r2SCAN shifted to the HSE06 gap predicts that YbThSi2O7 [C2, monoclinic] has a refractive index in the long-wavelength limit of 1.90, an optical permittivity ε_opt of 3.62, a n(589 nm) of 2.11, a Δn(λ → ∞) of 0.138, a Δn(589 nm) of 0.231 and a direct absorption edge (α = 1 μm⁻¹) of 1.91 eV.

r2SCAN+U+rVV10 predicts that CsMn4Cl9 [I41/a, tetragonal] has a B/G of 1.90, a P-wave velocity V_P of 3.50 km s⁻¹, a v_t of 1.95 km s⁻¹, an average acoustic velocity of 2.17 km s⁻¹, a Debye characteristic temperature of 221 K and a minimum lattice contribution to the thermal conductivity of 0.48 W/(m·K).

r2SCAN+U gives Bi2FeTiO6 [C2/c, monoclinic] a mean local plus induced spin moment per Fe atom of 4 μB.

r²SCAN predicts that ordered Sr0.5Ca0.5Pd2Sn [P-6m2, hexagonal] has a G of 29.6 GPa, an E of 74.3 GPa, a Poisson's ratio of 0.26, a volumetric mass density of 7.36 g/cm3, a bulk modulus under hydrostatic loading of 40.4 GPa and a universal anisotropy index (5G_V/G_R + K_V/K_R − 6) of 1.3.

r2SCAN+U+rVV10 gives CsZnMnCl5 [C2/c, monoclinic] a Cs 5p PDOS per atom integrated over occupied states of 6.0, an occupied Cs 5p band center relative to the valence band maximum of -6.24 eV, a Zn 3d PDOS per atom integrated over occupied states of 10, an occupied Zn 3d band center relative to the valence band maximum of -5.49 eV, a Mn 3d PDOS per atom integrated over occupied states of 5.2 and an occupied Mn 3d band center relative to the valence band maximum of -2.69 eV.

r²SCAN gives La3HfN4 [Pmn21, orthorhombic] a total spin moment M_spin with spin–orbit coupling (SOC) of 0.78 μB per formula unit.

HSE06 predicts that Tl2MnCl3F [Immm] has a theoretical minimum direct energy gap of 3.43 eV and a theoretical band gap with SOC of 3.16 eV.

r2SCAN+U shifted to the HSE06 gap predicts that Mn3V2O8 [I-4] has a refractive index in the long-wavelength limit of 2.20, an optical permittivity ε_opt of 4.84, a n(589 nm) of 2.33, a Δn(λ → ∞) of 0.104, a Δn(589 nm) of 0.129 and an Abbe number V_d of 9.7.

r2SCAN+rVV10 predicts that Cr2SnTe4 [Fd-3m, cubic] has a Fermi-level density of states g(E_F) in the presence of SOC of 0.58 per eV per atom.

r2SCAN+rVV10 gives RbCu2ZrCl8 [P-1] a valence-band separation E_v1 − E_v2 within the VBM spin channel of 0.27 eV.

r²SCAN predicts that CeCoSnH2 [P63/mmc, hexagonal] has a Ce 5d PDOS per atom integrated over occupied states of 2.2, a normalized first moment of the occupied Ce 5d projected density of states about E_F of -3.15 eV, a Ce 4f PDOS per atom integrated over occupied states of 1.2, a normalized first moment of the occupied Ce 4f projected density of states about E_F of -0.46 eV, a Co 3d PDOS per atom integrated over occupied states of 8.0 and a normalized first moment of the occupied Co 3d projected density of states about E_F of -1.62 eV.

r2SCAN+rVV10 gives LiBrO4·3H2O [P63mc, hexagonal] a G of 15.7 GPa, an E of 39.5 GPa, a Poisson's ratio of 0.26, a volumetric mass density of 2.48 g/cm3, a bulk modulus under hydrostatic loading of 25.4 GPa and a universal anisotropy index (5G_V/G_R + K_V/K_R − 6) of 0.52.

r²SCAN predicts that Co2Ni2Pt7 [P-1] has an atomic volume of 14 Å3/atom.

r2SCAN+U gives Pb4CrSb3O13 [R3m, rhombohedral] an electron effective mass in the ab plane of 0.32 m0 and a conduction-band effective mass along c of 0.30 m0.

r²SCAN gives Na2BeGeS4 [I-4, tetragonal] an electron effective mass for density of states calculations of 2.8 m0, a N_c at 300 K of 1.2e+20 per cm³, an energy separation to the next conduction band of 1.31 eV, a hole mass of 0.82 m0, a hole DOS effective mass of 0.81 m0 and a VB effective density of states at 300 K of 1.8e+19 per cm³.

r²SCAN predicts that BaPdAgSn2 [P4/nmm, tetragonal] has an optical reflectivity R at 450 nm of 35 %, an optical reflectivity R at 550 nm of 61 %, an optical reflectivity R at 633 nm of 64 % and an optical reflectivity R at 650 nm of 64 %.

r2SCAN+rVV10 predicts that RbHgCdBr5 [C2/c, monoclinic] has an average Bader charge of Rb of 0.86 e, an average Bader charge of Hg of 0.70 e, an average Bader charge of Cd of 1.10 e and an average Bader charge of Br of -0.53 e.

r2SCAN+rVV10 predicts that ordered Cs0.5Rb0.5Te0.5Se1.5 [C2/m, monoclinic] has an average Bader charge of Cs of 0.80 e, an average Bader charge of Rb of 0.81 e, an average Bader charge of Te of 0.74 e and an average Bader charge of Se of -0.78 e.

r2SCAN+U+rVV10 shifted to the HSE06 gap gives Tl2AgVCl6 [C2/m, monoclinic] a refractive index at 589 nm for light polarized at 4° to a of 2.02, a refractive index along the b axis at 589 nm of 2.02 and an index of refraction at 589 nm almost perpendicular to the ab-plane of 2.08.

r²SCAN gives BaSiF [R-3m, rhombohedral] a C11 of 99.1 GPa, a C12 of 40.0 GPa, a C13 of 31.5 GPa, a C33 of 100 GPa, a C44 of 36.9 GPa and a C14 of 9.9 GPa.

r2SCAN+U gives Na3LiNiTeO6 [C2, monoclinic] an electron effective mass along a direction 15° from [101] of 0.47 m0, an electron effective mass along [010] of 0.48 m0 and an electron effective mass along a direction 14° from [10−1] of 0.50 m0.

r2SCAN+rVV10 shifted to the HSE06 gap gives PtTeBr2 [P-1, triclinic] a refractive index in the long-wavelength limit of 3.29, an optical permittivity ε_opt of 10.8, a n(589 nm) of 4.52, a Δn(λ → ∞) of 0.680, a Δn(589 nm) of 1.614 and a direct absorption edge (α = 1 μm⁻¹) of 1.57 eV.

r2SCAN+rVV10 predicts that the 121Sb Mössbauer parameters of Hg2Sb3Br [C2/c, monoclinic] has an average isomer shift relative to InSb of -1.54 mm/s.

r²SCAN predicts that Ca2Pt5Be4 [Fmmm, orthorhombic] has a calcium 3d density of states at the Fermi energy per eV per calcium atom of 0.15 and a platinum 5d density of states at the Fermi energy per eV per platinum atom of 0.13.

r²SCAN predicts that Li2PbCuF8 [Cmmm, orthorhombic] has an abs(m_spin) on Cu (SOC) of 0.76 μB.

r²SCAN predicts that VW2Mo2 [C2/m, monoclinic] has an interband part of Im ε(ω) at a photon energy of 0.5 eV of 42, an interband part of Im ε(ω) at a photon energy of 0.75 eV of 35, an interband part of Im ε(ω) at a photon energy of 1 eV of 41, an interband part of Im ε(ω) at a photon energy of 1.25 eV of 36, an interband part of Im ε(ω) at a photon energy of 1.5 eV of 33 and an interband part of Im ε(ω) at a photon energy of 2 eV of 25.

r²SCAN predicts that Sc4AsPTe2 [P2/m] has a Sc–P nearest-neighbor distance of 2.64 angstrom, a Sc–As nearest-neighbor distance of 2.69 angstrom and a Sc–Te nearest-neighbor distance of 2.96 angstrom.

r²SCAN predicts that Mg3Ga2S6 [R3, rhombohedral] has a heat of formation of -1.2 eV/atom.

r2SCAN+rVV10 gives platinum(IV) sulfide (PtS2) [R-3m, rhombohedral] a heat of formation of -0.4 eV/atom. Experiment gives PtS2 (P-3m1) a formation enthalpy of -26.4 kcal/mol (298 K).

r²SCAN gives Y3Ga5 [Cmcm, orthorhombic] an optical reflectivity R at 450 nm of 49 %, an optical reflectivity R at 550 nm of 50 %, an optical reflectivity R at 633 nm of 52 % and an optical reflectivity R at 650 nm of 53 %.

r²SCAN gives silver chromium diselenide (AgCrSe2) [P-3m1, trigonal] an electron effective mass for density of states calculations of 0.68 m0, a N_c at 300 K of 1.4e+19 per cm³, an energy difference from the first conduction band to the next with the same spin of 1.20 eV, an absolute energy difference between the majority- and minority-spin conduction band edges of 1.04 eV, a hole mass of 0.72 m0 and a hole DOS effective mass of 1.4 m0.

r²SCAN gives CaZnSi [P63/mmc, hexagonal] a K_0 of 60 GPa.